YSb3S6 (space group P21/m) (at 300 K) was studied in r2SCAN+rVV10, where its 50% thermal conductivity accumulation frequency at 100 nm grain size equals 43 cm^-1 and its 90% thermal conductivity accumulation frequency at 100 nm grain size equals 127 cm^-1.
Within DFT (r2SCAN), BaTiTeO6 (space group P312) (at 300 K) is found to have a 50% thermal conductivity accumulation frequency at 100 nm grain size of 68 cm^-1 and a 90% thermal conductivity accumulation frequency at 100 nm grain size of 220 cm^-1.
CdZn4S5 (space group P3m1, #156) (T = 300 K) was studied in DFT (r2SCAN), where its 50% thermal conductivity accumulation frequency at 100 nm grain size equals 65 cm^-1 and its 90% thermal conductivity accumulation frequency at 100 nm grain size equals 133 cm^-1.
Within DFT (r2SCAN), mercury(II) hydroxide fluoride (space group P212121, #19) (T = 300 K) is found to have a 50% thermal conductivity accumulation frequency at 100 nm grain size of 40 cm^-1 and a 90% thermal conductivity accumulation frequency at 100 nm grain size of 121 cm^-1.